Calculated properties

* ThIrBC in P4/nmm: r2SCAN ε′(633 nm) 6.7, ε2 at 633 nm 18
* orthorhombic La2Ni5Si3 in Ibam: r2SCAN ε′(633 nm) -4.4, ε2 at 633 nm 15
* Sc2Ru2Ga in Immm: r2SCAN ε′(633 nm) 2.7, ε2 at 633 nm 20
* tetragonal Zr2TaRu5B2 in P4/mbm: r2SCAN ε′(633 nm) 21, ε2 at 633 nm 26
* Fe6CoRh in P4/mmm: r2SCAN ε′(633 nm) -3.3, ε2 at 633 nm 24
* tetragonal Ca2Cu4SnGe3 in P-4m2: r2SCAN ε′(633 nm) -8.1, ε2 at 633 nm 8.4
* SrZn2Ga2 in I4/mmm: r2SCAN ε′(633 nm) -15, ε2 at 633 nm 13
* Hf2TlC MAX phase: r2SCAN ε′(633 nm) 5.1, ε2 at 633 nm 19
* NiCu3 in Imm2: r2SCAN ε′(633 nm) -11, ε2 at 633 nm 19
* hexagonal SrMn3Ge2 in P6_3/mmc: r2SCAN ε′(633 nm) 5.3, ε2 at 633 nm 12
* cubic Zr3NiAl2N in Fd-3m: r2SCAN ε′(633 nm) 3.9, ε2 at 633 nm 20
* YMoGe in Pnma: r2SCAN ε′(633 nm) 5.8, ε2 at 633 nm 22
* tetragonal Co2MnSi in P4/mmm: r2SCAN ε′(633 nm) 12, ε2 at 633 nm 15
* La3SnSb in Cmmm: r²SCAN+rVV10 ε′(633 nm) 3.8, ε2 at 633 nm 15
* hexagonal Hf3Al in P6_3/mmc: r2SCAN ε′(633 nm) 0.53, ε2 at 633 nm 18
* L12 MnZn3 in Pm-3m: r2SCAN ε′(633 nm) -2.2, ε2 at 633 nm 29
* Ba2MgReN4 in P21/m: r2SCAN ε′(633 nm) 3.9, ε2 at 633 nm 1.3
* tetragonal La5Sb2AsN in P4/mmm: r²SCAN+rVV10 ε′(633 nm) 8.7, ε2 at 633 nm 6.4
* Y2In3 in Fdd2: r2SCAN ε′(633 nm) -2.2, ε2 at 633 nm 20
* monoclinic Au8In3Ge2 in C2/m: r2SCAN ε′(633 nm) -19, ε2 at 633 nm 22
* hexagonal Mg4Zn3 in P6/mmm: r2SCAN ε′(633 nm) -35, ε2 at 633 nm 24
* tetragonal Ca2Ir4GeAs3 in P-4m2: r2SCAN ε′(633 nm) -2.0, ε2 at 633 nm 15
* monoclinic La4Sb2N2S in C2/m: r²SCAN+rVV10 ε′(633 nm) 12, ε2 at 633 nm 3.3
* monoclinic ZrNb4Mo in C2/m: r2SCAN ε′(633 nm) -5.8, ε2 at 633 nm 22